DFT results

We ran r²SCAN on Ga3Pd4Y2Ge (P-4m2) and found that its 4p orbital population per Ga atom (occupied states) is 2.2, its Ga 4p-band center vs. E_F (occupied states) is -3.04 eV, its 4s orbital population per Ge atom (occupied states) is 1.3, its Ge 4s-band center vs. E_F (occupied states) is -9.12 eV, its 4p orbital population per Ge atom (occupied states) is 2.9 and its Ge 4p-band center vs. E_F (occupied states) is -3.53 eV.
When Na5PbO5 (C2/m) is calculated with r²SCAN, the DOS at E_F is 0.27 per eV per atom.